Calculations on PtNi (Pmma) with DFT (PBEsol) yield a plasma energy (carriers by spin, majority) of 4.6 eV, a states at Fermi level (carriers by spin, majority) of 0.30 per eV per atom, an electron phonon coupling lambda (carriers by spin, majority) of 0.16, a transport electron phonon coupling (carriers by spin, majority) of 0.16, a plasma energy (carriers by spin, minority) of 4.2 eV and a states at Fermi level (carriers by spin, minority) of 1.28 per eV per atom. With PBEsol + SOC, we obtain for Hf2RhN2 (I4/mmm) a plasma energy of 5.3 eV, a root mean square Fermi speed of 0.69 ×10⁶ m/s, a states of both spins at Fermi level of 0.28 per eV per atom, an electron phonon coupling lambda of 0.34, a transport electron phonon coupling of 0.44 and a phonon energy below which half of the transport coupling lies of 18 meV. Calculations on SnGa7Ba2 (P-4m2) with DFT (r2SCAN) yield a plasma energy of 5.1 eV, a root mean square Fermi speed of 1.00 ×10⁶ m/s, a states of both spins at Fermi level of 0.24 per eV per atom, an electron phonon coupling lambda of 0.39, a transport electron phonon coupling of 0.41 and a phonon energy below which half of the transport coupling lies of 11 meV. With DFT (r2SCAN), we obtain for NiNdC2 (Amm2) a plasma energy of 3.2 eV, a root mean square Fermi speed of 0.36 ×10⁶ m/s, a states of both spins at Fermi level of 0.39 per eV per atom, an electron phonon coupling lambda of 0.62, a transport electron phonon coupling of 0.67 and a phonon energy below which half of the transport coupling lies of 33 meV.